| Compound | Symmetry | System | Functional | Remark | Result |
|---|---|---|---|---|---|
| amorphous InGaZnO4 with 6.9 OH per nm² | - | reaction O-H* + O-Ta(NMe2)4* → (O)2Ta(NMe2)3* + HNMe2 (later ligand exchange; following O-H* + Ta(NMe2)5 → O-Ta(NMe2)4* + HNMe2; the grafted Ta is bonded to two O of the surface), 1.16 nm² cell | r²SCAN+rVV10 | not checked against measurements; one patch of a glass that a learned potential made | net reaction energy to the desorbed, separated products 1.59 eV; E$_{rxn}$, adsorbed final state, no desorption 0.61 eV; energy of desorption of the gaseous product 0.98 eV |
| gaseous BCl2Br | - | name: bromodichloroborane | ωB97X-D3(BJ) | - | distance between the central B atom and a coordinating Cl atom 1.736 Å; B–Br separation 1.899 Å; θ_Br-B-Cl 120 deg; angle subtended at B by two Cl atoms 120 deg |
| one W atom on defect-free freestanding single-layer 1H-MoTe$_2$ | - | - | RPBE on r²SCAN+rVV10 geometries | not checked against measurements; assumes that the spin changes freely | out-of-plane migration barrier through the layer, starting at the deepest site 4.02 eV |
| α-cristobalite SiO$_2$(101) with a surface Si-H density of 4.9 nm⁻² | - | reaction BuSH → SBu* + H* (by S-H scission, opening one of the surface's Si-O bonds; BuSH = butanethiol), slab cell with a surface area of 1.63 nm² | optB88-vdW//r²SCAN+rVV10 | not checked against measurements | ΔE$_r$ for forming the adsorbed products from the non-interacting reactants 0.87 eV |
| NO(a) → N(a) + O(a) dissociation step on the Al/Sc-terminated Al$_3$Sc(111) facet | - | - | rev-vdW-DF2 | this method missed its lab check | activation barrier relative to the adsorbed reactant 0.22 eV |
| the gas-phase reaction RuOF3 → RuOF2 + F | - | - | CCSD(T)//PBE0-D3(BJ) | not checked against measurements; a ground state's spin is unsure | reaction enthalpy at 298 K 273.4 kJ mol⁻¹ |
| H_i defect in amorphous In-Ga oxide, cation ratio In:Ga = 1:2 | - | - | HSE06 | a learned potential made the glass; not checked against measurements; the RPA puts such levels lower in energy | inter-sample SD of the (+1/-1) defect transition level from each charge state's minimum-energy site (non-hydride configurations excluded at q = -1) 0.09 eV; standard deviation across samples of the thermodynamic (+1/-1) transition level, each charge state at its most stable site 0.10 eV |
| Cu(111) (clean surface) | - | reaction [C5H4N]* + Hf(NMe2)4 → NMe2* + [C5H4N]Hf(NMe2)3* (Hf(NMe2)4 = tetrakis(dimethylamido)hafnium) at a full inhibitor layer of pyridine (bound by pyridine → C5H4N* + ½ H2; 4.7 per nm²), less one molecule per cell,, at a gas pressure of 10 Pa, in a 1.48 nm² simulation cell | transition-state theory on rev-vdW-DF2//r²SCAN+rVV10 | not checked against measurements; from a constrained structure, not a true saddle; the final products' energy is unknown; with estimated vibrations | log10 of net reaction events per site per second at 150 °C, disregarding competing reactions -21.1; log10 of net reaction events per site per second at 250 °C, disregarding competing reactions -18.1; log10 of net reaction events per site per second at 350 °C, disregarding competing reactions -16.0 |
| bare α-Al2O3(0001) | - | In atom (in CH3In; bonded to C, and to 3 O of the surface) of reacted InMe3 (split into CH3In (on O) and 2 × CH3 (on Al)), coverage 0.73 per nm² | r²SCAN+rVV10 | other products may be lower | indium–carbon bond length 2.12 Å; distance from In to the nearest surface O atom 2.15 Å; largest In(adsorbate)–O(surface) bond distance 2.20 Å; Δz above the uppermost heavy atom of the adsorbate-free surface 1.5 Å |
| hydrogenated silicon-rich silicon nitride (SRN, a-SiN:H, H atomic fraction 13%) represented by Si$_{52}$N$_{56}$H$_{16}$ | - | reaction Si-H + HF → Si-F + H2 of one molecule with one Si-H bond, attack at Si bearing 1 H and 3 N, leaving H attached to 1 Si, at one 1.49 Å bond selected for a low-energy product | r²SCAN+rVV10 | barely checked against measurements; the glass is a bond-switching model; probably about 0.2 eV too low, to judge by coupled cluster on molecules | E$_{TS}$ (vs. free gas + empty glass) 1.01 eV; energy barrier relative to the most stable pre-reaction complex at the bond 1.25 eV |
| an isolated pair of neutral Si and V atoms | - | lowest electronic state found | scalar-relativistic r²SCAN | - | energy of the next electron configuration found above the lowest at 0.15 Å separation 0.34 eV; energy of the next electron configuration found above the lowest at 0.2 Å separation 0.19 eV; energy of the next electron configuration found above the lowest at 0.3 Å separation 0.54 eV; energy of the next electron configuration found above the lowest at 0.35 Å separation 0.19 eV; energy of the next electron configuration found above the lowest at 0.4 Å separation 0.36 eV; energy of the next electron configuration found above the lowest at 0.45 Å separation 0.75 eV |
| sinoite (Si$_2$ON$_2$) | - | vanadium on the silicon site | r2SCAN | - | QTAIM charge of the V atom with the defect in the +1 charge state 2.14 e; QTAIM charge of the V atom with the defect in the 0 charge state 2.00 e; QTAIM charge of the V atom with the defect in the -1 charge state 1.78 e; QTAIM charge of the V atom with the defect in the -2 charge state 1.48 e |
| H-covered Si(111) with one adatom bound to each topmost Si | - | etch step (*Si)3Si• + CH2F2(g) → (*Si)3SiF + CH2F(g) (the dangling bond taking F from CH2F2), 1.15 nm² slab model | HSE06-D3(BJ)//r²SCAN+rVV10 | its k-points omit Γ, so the gap may be too wide | theoretical band gap of the thin slab before the reaction step, including surface states 1.50 eV; position of the slab's highest filled level prior to reaction, with the vacuum level set to zero -5.30 eV; lowest unoccupied level of the slab relative to the vacuum level before reaction -3.79 eV; theoretical HOMO–LUMO gap of the thin slab at the transition state, including surface states 0.85 eV; theoretical electronic band gap of the thin slab model at the end of the step, including surface states, with any evolved gas removed 1.84 eV; highest occupied energy level of the slab relative to vacuum after the reaction step and removal of any gaseous product -5.50 eV |
| beta-Ga$_2$O$_3$ | C2/m, no. 12 | $\mathrm{Cr_{Ga}}$ defect, at the Ga site with 6 O neighbors (average distance 2.00 Å), spin moment 1 μB in the +2 charge state and 2 μB in the +1 charge state, with the +2 charge state in a metastable structure | HISS | may be a broken-symmetry spin state; the host also self-traps holes; such values missed their lab check | vertical absorption energy for exciting a valence band electron to the defect at charge +2 2.09 eV |
| gas-phase reaction BH2N(C(CH3)(NCH3))(CH3) → CH3NC(CH3)NCH2 + BH3 | - | - | rev-vdW-DF2//PBE0-D3(BJ) | the same calculation in ωB97M-V missed its lab check on main-group barriers; the saddle lies below the separated products | activation enthalpy ΔH‡ at 298 K, one step 125.5 kJ mol⁻¹ |
| Si$_{0.5}$Ge$_{0.5}$(100)(2×1) surface with one chlorine atom bonded to each end of every dimer | - | surface Cl atom (bonded to Ge; 0.1 Å below the surface's top heavy atom; one of 4 alike) | HSE06 ΔSCF on r²SCAN+rVV10 geometries | one random arrangement of the alloy | Cl 2p3/2 photoelectron peak position on a vacuum-referenced binding-energy scale calibrated with one experimental line 204.19 eV |
| Si2 Ta1 | P6$_2$22, no. 180 | Si excess of 0.2 at.% | r²SCAN + transition-state theory with r²SCAN vibrations | this method missed its lab check on diffusion in compounds; a lower path may exist | diffusion activation energy Q in the c direction at 300 °C for net transport of entire formula units (not tracer diffusion) 4.58 eV; common logarithm of the c-axis net-transport diffusivity (not the tracer value) of whole formula units in cm²/s at 100 °C -65.6; common logarithm of the c-axis net-transport diffusivity (not the tracer value) of whole formula units in cm²/s at 300 °C -44.0; common logarithm of the c-axis net-transport diffusivity (not the tracer value) of whole formula units in cm²/s at 400 °C -38.0; pre-exponential factor of the net-transport (non-tracer) diffusion coefficient of whole formula units along the c axis 0.0002 cm²/s; pressure-derived activation volume V$_a$ of the formula-unit mass-transport diffusivity (non-tracer), along [001] -0.11 atomic volumes |
| hydroxyl-covered monoclinic HfO$_2$(001) with a bridging OH density of 7.6 × 10¹⁴ cm⁻² | - | - | r²SCAN ΔSCF on r²SCAN+rVV10 geometries | its lab check passed, but had no case like this; its calibration, in a metal, may not carry over | interior Hf 4f7/2 BE (depth ≈ 5 Å, vs. E$_{vac}$, one-point calibration to experiment) 21.39 eV |
| D022 Al$_3$V | - | structure optimized with r2SCAN | r²SCAN + Boltzmann transport with a constant relaxation time | this method missed its lab check on Hall coefficients for a constant mean free path; the mean Hall coefficient's sign depends on the scattering that is assumed | ordinary R$_H$ (B ∥ a, B → 0, 295 K) -110 ×10⁻¹⁰ m³/C; weak-field ordinary Hall constant at 295 K for a c-axis field (positive if hole-like) -42.9 ×10⁻¹⁰ m³/C; low-field ordinary Hall constant at 295 K, averaged over field directions (positive if hole-like) -88.0 ×10⁻¹⁰ m³/C |
| In-Ga-Zn oxide (amorphous, 3:1:1 metal atomic ratio) | - | O atom (neighbours In at 2.06 Å (which has 6 O), In at 2.15 Å (5 O), In at 2.19 Å (5 O)), undefected host, quenched structure no. 2, broadening width 1 eV, energies corrected to reproduce the experimental peak in ZnO | r²SCAN with half a core hole | not checked against measurements; a learned potential made the glass | cross section at the 1st of 2 maxima in the O K-edge NEXAFS spectrum 1.26 Mb; O K-edge absorption cross section at the 2nd of 2 peaks 1.00 Mb |
| bond scission of adsorbed CH$_3$CH$_2$CH$_3$ that gives CH$_3$CH$_2$CH$_2$* and H* on molybdenum (111) | - | - | rev-vdW-DF2 | - | breaking C-H bond distance at the TS 1.50 Å; TS imaginary mode frequency with a frozen slab (absolute value) 841 1/cm; net atomic Bader charges summed over the adsorbate in the transition state -0.31 e; E$_{ZPE}$(TS) − E$_{ZPE}$(IS) -0.17 eV |
| Ru | P6$_3$/mmc, no. 194 | adsorbed N* on the (0001) facet, unreconstructed, with the B step (close-packed, with a triangular microfacet), on the vicinal (01-19) surface with terraces 10.5 Å wide on average, between A and B steps in turn, one N per 8.1 Å of step, with N at the step, bonded to 1 Ru of the terrace, 1 Ru of the step's edge and 2 Ru of the step's foot | PBEsol | - | vertical position with respect to the bulk-terminated step edge (positive upward) -0.79 Å; lateral position relative to the bulk-terminated step edge (lower-terrace side positive) 1.68 Å; closest N-Ru contact 1.95 Å |
| α-Si$_3$N$_4$ | - | $\mathrm{Ta_{i}}$ defect, best-case growth conditions for incorporation, μ_Ta = -0.8 eV with the elemental standard state as zero | r²SCAN with HSE06 band edges | a lower state may be missing; not checked against measurements | defect formation energy E^f for a mid-gap Fermi level 6.42 eV |
| rutile TiO$_2$ supercell of 16 formula units with 1 Ti replaced by Be and another 1 Be added interstitially | - | most stable configuration found, fully relaxed, C2/m symmetry, ideal rutile axes, a ≤ b | LDA | the same calculation in r2SCAN+rVV10 missed its lab check; the rutile cell is partly reconstructed; the rutile cell can't hold a distortion that may lower it; undoped rutile TiO2 comes out much too soft | soft TO mode frequency for E ∥ a 179 1/cm; soft-mode frequency ω$_s$ in the b direction 140 1/cm; soft phonon frequency for polarization along c 99 1/cm; soft-mode fraction of the ionic dielectric tensor component ε$_{ion}$,aa 0.41; soft-mode fraction of the ionic dielectric constant along b 0.67; fraction of the c-axis ionic permittivity due to the soft mode 0.18 |
| oxygen vacancy (V_O) in amorphous indium gallium oxide with In:Ga = 2:1 | - | - | HSE06 | a learned potential made the glass; probably too shallow; leaves out levels buried in the valence band; some of its traps are shallow in r2SCAN, and may ionise in a larger cell | site-to-site spread (SD) of the occupied defect Kohn-Sham eigenvalue, charge state 0 0.40 eV |
| bare NiSi(010), in the setting Pnma, whose b is the shortest axis | - | N atom (bonded to N, and to Ni of the surface) of intact adsorbed N2, coverage 0.89 per nm² | RPBE ΔSCF on r²SCAN+rVV10 geometries | its lab check passed, but had no case like this; the thin slab distorts; the surface is metastable, as it has a lower form | N 1s core-electron binding energy (CEBE) from E$_F$ on a scale anchored to one measured line 400.45 eV |
| C$_2$H$_4$ + F⁺ + 2e⁻ channel in the electron ionization of gas-phase CH$_2$FCH$_2$ | - | parent molecule: 2-fluoroethyl radical | r²SCAN-D4//ωB97X-D3(BJ) | not checked against measurements | thermodynamic energy threshold E$_{thr}$ at 0 K 19.79 eV |
| monoclinic (P21/c) Hf0.5Zr0.5O2 with Ga on 12.5% of the cation sites and compensating vacancies on 3.12% of the O sites | - | clamped to the polar phase's (111) plane at -2% biaxial strain, in its own lowest orientation, one quasi-random Hf14Zr14Ga4O62 cell | HSE06 on r²SCAN+rVV10 geometries | not checked against measurements; the monoclinic phase is strongly distorted | theoretical energy gap (counting any defect levels) 5.30 eV |
| 4H-SiC | P63mc | N on C's site next to a vacancy of Si, 4H polytype, charge -2, spin 1/2, on the hexagonal site of C and the quasi-cubic site of Si, about C1 symmetry, nucleus: C with 3 Si at 1.78 Å, 3.38 Å from the atom with the most spin | HSE06 | - | isotropic ¹³C hyperfine coupling constant 15.6 MHz; anisotropic ¹³C HFC A$_{aniso}$ (A∥ = A$_{iso}$ + 2A_aniso) 5.62 MHz; integrated spin magnetization in the atom's Voronoi volume 0.058 electrons; N$_s$↑ − N$_s$↓ in the atom's PAW sphere 0.003 electrons; l = 1 component of the spin population in the atom's PAW sphere 0.031 electrons |
| reaction Al(CH3)3* → Al(CH3)2* + CH3* on Al/Ni-terminated NiAl(110) precovered with 1.2 acac per nm² | - | 1.64 nm² cell, acac: acetylacetonate | harmonic transition-state theory on r²SCAN+rVV10//rev-vdW-DF2 | the same calculation in rev-vdW-DF2 missed its lab check on clean surfaces' barriers; may be too fast, as any rise to the separated fragments isn't counted | log10(k$_1$/s⁻¹), forward step, T = 200 °C 12.4; log10(k$_1$/s⁻¹), forward step, T = 300 °C 12.6; log10(k$_1$/s⁻¹), forward step, T = 400 °C 12.8; log10 γ (reaction probability per gas-phase collision with the surface, no blocking by the layer, 300 °C) 0.0 |
| V3B4 | Immm | - | r2SCAN | not checked against measurements | ballistic conductance per unit area across the (001) plane 0.724 ×10¹⁵ S/m²; ballistic conductance per unit area across the (100) plane 0.892 ×10¹⁵ S/m²; ballistic conductance per unit area across the (010) plane 0.787 ×10¹⁵ S/m²; ballistic conductance per unit area across the (110) plane 0.801 ×10¹⁵ S/m²; ballistic conductance per unit area across the (101) plane 0.885 ×10¹⁵ S/m²; ballistic conductance per unit area across the (011) plane 0.783 ×10¹⁵ S/m² |
| gaseous Co(CO)2(NO)(CNMe) | - | name: dicarbonyl(methyl isocyanide)(nitrosyl)cobalt | ωB97M-V//ωB97X-D3(BJ) | spin-contaminated | Co 3d character of the added electron's orbital in the geometry-optimised anion 46 %; N 2p character of the added electron's orbital in the geometry-optimised anion 18 %; C 2p character of the added electron's orbital in the geometry-optimised anion 15 %; O 2p character of the added electron's orbital in the geometry-optimised anion 12 %; C 2s character of the added electron's orbital in the geometry-optimised anion 4 %; excess-electron MO fraction outside the free atoms' occupied AO shells (optimized anion) 5 % |